First-principles data

According to LAK on r²SCAN geometries, InGaZnO4 (R3m) containing 1.4×10²¹ cm⁻³ of Sb_Ga defects (11.1% of Ga sites) (host crystal with unmixed Ga and Zn layers at its undoped r2SCAN lattice constants, regularly spaced neutral dopants, without spin-orbit effects) (remark: not checked against measurements) has a calculated mean energy of the Sb s level in the gap (above the valence band edge) of 1.75 eV, a calculated bottom of the Sb s level in the gap (above the valence band edge) of 1.42 eV, a calculated top of the Sb s level in the gap (above the valence band edge) of 1.87 eV, a filling of the Sb s level in the gap of 100 % and a share on Sb of the Sb s level in the gap of 31 %.